First-principles data

## gallium(III) nitride, Cu_Ga center, charge 0, spin 1, about Cs symmetry, nucleus: Ga with 4 N at 1.91 to 1.95 Å, 3.22 Å from the atom with the most spin, mean of 2 alike
DFT-HSE06 results
⁶⁹Ga quadrupole coupling constant: -6.48 MHz
EFG asymmetry parameter η: 0.60
atomic spin population (Voronoi partitioning): -0.002 electrons
s-orbital spin population in the atom's PAW sphere: -0.001 electrons
net p-electron spin within the atom's projector augmented-wave sphere: -0.002 electrons
integrated d spin density inside the atomic PAW sphere: 0.002 electrons

## β-Ga2O3 (C2/m), Cr on Ga's site, charge +2, spin 1/2, on the Ga site with 4 O at a mean 1.84 Å, about Cs symmetry, nucleus: Ga with 6 O at 1.90 to 2.14 Å, 3.33 Å from the atom with the most spin
PBEsol on HSE06 geometries results
⁶⁹Ga quadrupole coupling constant: -10.4 MHz
atomic spin population (Voronoi partitioning): 0.002 electrons

## monoclinic IGZO (P2/m), Mn_Ga center, Ga and Zn ordered in rows, charge 0, spin 2, about Cs symmetry, nucleus: Ga with 5 O at 1.87 to 2.18 Å, 3.33 Å from the atom with the most spin, mean of 2 alike
DFT-HSE06 results
⁶⁹Ga quadrupole coupling constant: 12.0 MHz
EFG asymmetry parameter η: 0.52
atomic spin population (Voronoi partitioning): 0.005 electrons
s-orbital spin population in the atom's PAW sphere: 0.002 electrons
net p-electron spin within the atom's projector augmented-wave sphere: 0.002 electrons
integrated d spin density inside the atomic PAW sphere: 0.001 electrons